{"compound": "amorphous HfO2 slab terminated by 6.7 F per nm²", "system": "reaction [C4H9S]* + MoO2Cl2 → Cl* + [C4H9S]MoO2Cl at a full inhibitor layer of butanethiol (bound by BuSH + F* → C4H9S* + HF; 4.2 per nm²), less one molecule per cell,, at a gas pressure of 10 Pa, in a 1.19 nm² simulation cell", "method": "transition-state theory on ωB97M-V//r2SCAN+rVV10", "remark": "not checked against measurements; from a constrained structure, not a true saddle; one patch of a glass that a learned potential made; other bonds change too; the slab has a lower form; the true top may be higher; with estimated vibrations", "log10(k_−1/s⁻¹) for the reverse step at 400 °C": 8.1}